DFT results

- HfSiO<sub>4</sub> in non-crystalline form, reaction Hf-O + H2S → Hf-SH + H-O of one molecule with one Hf-O bond, at one 2.06 Å bond picked as typical, with the attacked Hf bonded to 6 O, and the leaving O to 3 Hf at angles of 111° and 115° to the bond: rev-vdW-DF2 on r2SCAN+rVV10 geometries (remark: the same calculation in r2SCAN+rVV10 missed its lab check on reaction energies; a learned potential made the glass; other bonds change too; the search is unsure in glasses with a metal; the attacked bond doesn't fully break) energy change on reaction, starting from the free gas and the gas-free glass (negative when favoured) 1.05 eV
- HCl-assisted H<sub>2</sub>O<sub>2</sub> oxidation of the Si–H bond in Si(SiH<sub>3</sub>)(OH)<sub>2</sub>-H in water (Si cluster model), 3 further explicit waters, etchant at 1 mol/L, its parts already together, multistep oxidation: ωB97M-V/SMD//B3LYP-D4 (remark: this method missed its lab check) ΔE<sub>elec</sub> of the reactant complex vs. separated reactants -45.4 kJ/mol, electronic energy change from the isolated reactants to the first TS (silicon–oxygen bond formation and 2 hydrogen transfers) 8.6 kJ/mol, ΔE<sub>elec</sub> of the intermediate (adduct) vs. separated reactants -16.3 kJ/mol, electronic energy of the second transition state relative to the separated reactants (H-O forms, Si-H breaks, O-O breaks and 2 H transfers) 54.9 kJ/mol, electronic energy of the post-reaction complex with respect to the separated reactants -509.2 kJ/mol
- H<sub>2</sub>O<sub>2</sub> + GeF<sub>3</sub>(NH<sub>2</sub>) → NH<sub>3</sub> + GeF<sub>3</sub>(OOH) (in water), undissociated molecules at 1 mol/L in pure water, no explicit solvent: LC-ωPBE-D3(BJ)/SMD//B3LYP-D4 (remark: checked against only a few measurements) ΔG of reaction (25 °C) 38.2 kJ/mol
- TiC [Fm-3m], Na diffusion by exchange with a vacancy, on Ti's site, paired with a vacancy of Ti: PBEsol on r2SCAN geometries (remark: the same calculation in r2SCAN missed its lab check; a lower path may be missing) diffusion activation energy at constant vacancy concentration 2.48 eV